{"compound": "Ga₄Al₂N₃P₃", "space_group": "P3m1, #156", "system": "cadmium at the gallium position (site 1 of 4), 1 out of 12", "method": "HSE06", "remark": "doubtful", "net spin magnetic moment per cell [μB]": 0.500, "highest spin moment of any atom [μB]": 0.085}
{"compound": "LiCrO₂", "space_group": "C2/m, #12", "system": "neutral oxygen-site vacancy, supercell of 32 atoms", "method": "PBE", "net spin magnetic moment per cell [μB]": 0.001, "highest spin moment of any atom [μB]": 2.827}
{"compound": "CdZnSnO4", "space_group": "Pmma", "system": "neutral Zn vacancy, 28-atom cell", "method": "PBEsol", "net spin magnetic moment per cell [μB]": 1.935, "highest spin moment of any atom [μB]": 0.416}
{"compound": "ordered Hf₀.₅Ti₀.₅GeO₄", "space_group": "I-4m2, #119", "system": "antimony at the germanium position (site 1 of 2), 1 out of 4", "method": "LDA+U", "remark": "doubtful", "net spin magnetic moment per cell [μB]": 0.111, "highest spin moment of any atom [μB]": 0.023}
{"compound": "In₂AlN₃", "space_group": "Cm, #8", "system": "neutral nitrogen-site vacancy (site 4 of 6), supercell of 24 atoms", "method": "r²SCAN", "remark": "doubtful", "net spin magnetic moment per cell [μB]": 0.458, "highest spin moment of any atom [μB]": 0.029}
{"compound": "beta-Si₃N₄", "system": "oxygen at the nitrogen position (site 1 of 2), 6.25% O doping", "method": "PBEsol", "remark": "doubtful", "net spin magnetic moment per cell [μB]": 0.098, "highest spin moment of any atom [μB]": 0.009}
{"compound": "ordered Ge₀.₅Si₂.₅N₄", "space_group": "Pm, #6", "system": "neutral silicon-site vacancy (site 5 of 5), supercell of 28 atoms", "method": "PBE", "remark": "doubtful", "net spin magnetic moment per cell [μB]": 4, "highest spin moment of any atom [μB]": 0.341}
{"compound": "AlBN₂", "space_group": "Cm, #8", "system": "sulfur at the nitrogen position (site 5 of 6), 1 out of 18", "method": "LDA", "remark": "doubtful", "net spin magnetic moment per cell [μB]": 0.003, "highest spin moment of any atom [μB]": 0.000}
{"compound": "anatase-type SnO₂", "system": "arsenic at the oxygen position, 1 out of 20", "method": "PBEsol", "net spin magnetic moment per cell [μB]": 1, "highest spin moment of any atom [μB]": 0.378}
{"compound": "Na₅ReO₆", "space_group": "C2/m, #12", "system": "neutral sodium-site vacancy (site 2 of 3), supercell of 36 atoms", "method": "LAK", "net spin magnetic moment per cell [μB]": 1, "highest spin moment of any atom [μB]": 0.305}
{"compound": "ordered Al₁.₅In₀.₅O₃", "space_group": "R3, #146", "system": "neutral aluminum self-interstitial, supercell of 40 atoms", "method": "RPBE", "remark": "doubtful", "net spin magnetic moment per cell [μB]": 0.213, "highest spin moment of any atom [μB]": 0.015}
{"compound": "Rb2MoO4", "space_group": "P-1", "system": "V substituting for Mo, 1 in 4", "method": "optB88-vdW", "net spin magnetic moment per cell [μB]": 1, "highest spin moment of any atom [μB]": 0.344}
{"compound": "LaPO₄", "space_group": "I4₁/amd, #141", "system": "chlorine at the oxygen position, 1 out of 24", "method": "PBE", "net spin magnetic moment per cell [μB]": 1, "highest spin moment of any atom [μB]": 0.121}
{"compound": "BeBr2", "space_group": "Ibam", "system": "B substituting for Be, 10% B", "method": "PBE+D3(BJ)", "net spin magnetic moment per cell [μB]": 0.999, "highest spin moment of any atom [μB]": 0.325}
{"compound": "ordered Sn₀.₅Si₃.₅GeC₃", "space_group": "Pm, #6", "system": "iron at the silicon position (site 6 of 7), 7.14% Fe doping", "method": "r2SCAN+rVV10", "remark": "doubtful: the cells may differ in a second way, such as a distortion that only some of them made, so their differences needn't come from the stated change", "net spin magnetic moment per cell [μB]": 2.911, "highest spin moment of any atom [μB]": 2.306}
{"compound": "jadeite (NaAlSi₂O₆)", "space_group": "C2/c, #15", "system": "neutral aluminum-site vacancy, supercell of 40 atoms", "method": "PBE", "net spin magnetic moment per cell [μB]": 2.998, "highest spin moment of any atom [μB]": 0.438}